DFT results

Calculations on Ru(CH3C(O)CHC(CH2)O)(acac) adsorbed on Ru(10-15) (acac: acetylacetonate) with rev-vdW-DF2 yield a shortest bond from adsorbate Ru to surface Ru of 2.47 Å, a shortest bond from adsorbate C to surface Ru of 2.17 Å, a shortest bond from adsorbate O to surface Ru of 1.96 Å, a longest C-C bond length within the adsorbate of 1.51 Å, a longest Ru-O bond length within the adsorbate of 2.13 Å and a longest C-O bond length within the adsorbate of 1.35 Å.